First-principles data

| Compound | Case | Functional | Remark | N-Si bond length (min) [angstrom] | Longest N-Si bond distance [angstrom] | r(N_surf–Hf_ads) [angstrom] |
|---|---|---|---|---|---|---|
| β-Si3N4(0001) slab terminated by 6.0 NH2 and 6.0 NH per square nanometer of surface | surface N atom (bonded to 2 Si, and to Hf of the adsorbate; 1.4 Å below the adsorbate-free surface's top heavy atom) beside the adsorbed product of the step N-H* + HfCl4 → N-HfCl3* + HCl, coverage 0.67 × 10¹⁴ cm⁻² | r2SCAN+rVV10 | the product may have lower forms | 1.70 | 1.71 | 2.10 |